{"compound": "Hf2TiS5Se", "system": "neutral selenium-on-sulfur antisite defect (site 2 of 5) in a sheet, 27-atom supercell", "method": "r2SCAN+D3(BJ)-ATM", "electron affinity [eV]": 5.50}
{"compound": "rhombohedral Mg4PdZn2(0001) slab", "space_group": "R-3m", "system": "7.2 Å thick", "method": "GGA-PBEsol", "specific surface energy [J/m2]": 0.82}
{"compound": "hexagonal Pt2Sn3", "space_group": "P6_3/mmc", "system": "aluminum-for-tin substitution (10-fold site), 16.7% Al-doped", "method": "rev-vdW-DF2", "density of electronic states g(E) within roughly 0.4 eV on either side of the Fermi level [states/eV per atom]": 0.314}
{"compound": "trigonal ZrTiSe3Te", "space_group": "P3m1", "system": "neutral vacancy on the tellurium sublattice, 54-atom supercell, referenced to the pure elements", "method": "rVV10", "ΔEf [eV]": 1.69}